DFT results

Ca₂Pt₄Ga₃ in No. 64 by r2SCAN meta-GGA → width of hyperbolic range 0.00 eV, mean interband ε2 from 800 to 2500 nm 49
Ag₅Al₄ in No. 2 by r2SCAN meta-GGA → width of hyperbolic range 0.00 eV, mean interband ε2 from 800 to 2500 nm 39
TaS₅ in No. 11 by r2SCAN+rVV10 → width of hyperbolic range 0.76 eV, mean interband ε2 from 800 to 2500 nm 1.5
AuSn in No. 63 by r2SCAN meta-GGA → width of hyperbolic range 0.00 eV, mean interband ε2 from 800 to 2500 nm 40
Zn₅GaAl₂ in No. 55 by r2SCAN meta-GGA → width of hyperbolic range 0.00 eV, mean interband ε2 from 800 to 2500 nm 26
SrNi3Ge2 in P63/mmc by r2SCAN meta-GGA → width of hyperbolic range 0.31 eV, mean interband ε2 from 800 to 2500 nm 17
Y₂NiPd in No. 11 by r2SCAN meta-GGA → width of hyperbolic range 0.00 eV, mean interband ε2 from 800 to 2500 nm 28
Pt2AgIn2 in P4/mbm by r2SCAN meta-GGA → width of hyperbolic range 0.00 eV, mean interband ε2 from 800 to 2500 nm 21
Ca₅Ga₄Al in No. 123 by r2SCAN meta-GGA → width of hyperbolic range 0.00 eV, mean interband ε2 from 800 to 2500 nm 12
Y3NiAl in Pnma by r2SCAN meta-GGA → width of hyperbolic range 0.00 eV, mean interband ε2 from 800 to 2500 nm 40
V₆BP₂ in No. 189 by r2SCAN meta-GGA → width of hyperbolic range 0.00 eV, mean interband ε2 from 800 to 2500 nm 46
Y₃Ni₂ in No. 65 by r2SCAN meta-GGA → width of hyperbolic range 0.00 eV, mean interband ε2 from 800 to 2500 nm 33
ScCu₆Ga₆ in No. 71 by r2SCAN meta-GGA → width of hyperbolic range 0.00 eV, mean interband ε2 from 800 to 2500 nm 40
Pd₅ZnAl₆ in No. 10 by r2SCAN meta-GGA → width of hyperbolic range 0.00 eV, mean interband ε2 from 800 to 2500 nm 18
TiTa₃B₈ in No. 191 by r2SCAN meta-GGA → width of hyperbolic range 0.00 eV, mean interband ε2 from 800 to 2500 nm 35
SrNi₂Zn₂ in No. 139 by r2SCAN meta-GGA → width of hyperbolic range 0.00 eV, mean interband ε2 from 800 to 2500 nm 29
Mg₂HfZr in No. 11 by r2SCAN meta-GGA → width of hyperbolic range 0.00 eV, mean interband ε2 from 800 to 2500 nm 40
HfTi3Mn2 in P4/mmm by r2SCAN meta-GGA → width of hyperbolic range 0.00 eV, mean interband ε2 from 800 to 2500 nm 38
Sr₅Pd₂Au in No. 140 by r2SCAN meta-GGA → width of hyperbolic range 0.00 eV, mean interband ε2 from 800 to 2500 nm 26
Sr₂MgGa₃ in No. 69 by r2SCAN meta-GGA → width of hyperbolic range 0.00 eV, mean interband ε2 from 800 to 2500 nm 33
LaAtBr in Cmcm by r2SCAN+rVV10 → width of hyperbolic range 0.40 eV, mean interband ε2 from 800 to 2500 nm 3.8
SrPdPtSi2 in I-4m2 by r2SCAN meta-GGA → width of hyperbolic range 0.00 eV, mean interband ε2 from 800 to 2500 nm 30
Ir₃Zn₅ in No. 65 by r2SCAN meta-GGA → width of hyperbolic range 0.00 eV, mean interband ε2 from 800 to 2500 nm 37
Ca₂NiGa₃ in No. 8 by r2SCAN meta-GGA → width of hyperbolic range 0.00 eV, mean interband ε2 from 800 to 2500 nm 34